Calculated properties

## monoclinic Pd₅PtC₂ [C2, monoclinic]
HSE06 results
calculated band-gap energy: 0.00 eV

## cubic CsRbHgTe [P-43m, cubic]
GW (G0W0@r2SCAN) results
calculated band-gap energy: 2.98 eV

## triclinic C₅H₈BrIN₂OSe [P-1, triclinic]
r2SCAN+D3(BJ) results
calculated band-gap energy: 2.59 eV

## rhombohedral PbCd₄Te₅ [R3m, rhombohedral]
TASK results
calculated band-gap energy: 1.97 eV

## MoAu5 [P2/m], -1.6% biaxial strain in the (001) plane
HISS results
calculated band-gap energy: 0.00 eV

## hexagonal Ba₅Ga₅Sn [P-6m2, hexagonal], under biaxial strain of +1.2% in the (0001) plane
HSEsol+SOC results
calculated band-gap energy: 0.00 eV

## orthorhombic Zr₂TaVGe₂ [Immm, orthorhombic]
HSEsol+SOC results
calculated band-gap energy: 0.00 eV

## X2-Sc2SiO5 [C2/c]
evGW0@r2SCAN results
calculated band-gap energy: 7.62 eV

## orthorhombic Si₂CN₄ [Aea2, orthorhombic], +1% [010] uniaxial strain
LDA results
calculated band-gap energy: 4.27 eV

## hexagonal Ca₅Ir₃S₁₂ [P-62m, hexagonal], uniaxially strained by +1.6% along [1-100], zero transverse strain
r²SCAN results
calculated band-gap energy: 0.00 eV

## orthorhombic MnFe₅Pd₂ [Pmmm, orthorhombic]
BLYP results
calculated band-gap energy: 0.00 eV

## tetragonal BeHg₄Se₅ [I-4, tetragonal]
HSE06 results
calculated band-gap energy: 0.60 eV

## rhombohedral In₆GaAs₇ [R3, rhombohedral], in the In₆GaP₇ lattice
evGW0@r2SCAN results
calculated band-gap energy: 1.13 eV

## trigonal AlIn₅As₆ [P31m, trigonal], in the AlIn₅Sb₆ lattice
HSE06 results
calculated band-gap energy: 0.00 eV

## Sn3Ge3Se5Te [P4mm], -0.8% biaxial strain in the (001) plane
GW (G0W0@r2SCAN) results
calculated band-gap energy: 0.26 eV

## monoclinic Mg₂CdZnTe₄ [Cm, monoclinic], -0.5% [001] uniaxial strain
HLE17 results
calculated band-gap energy: 2.13 eV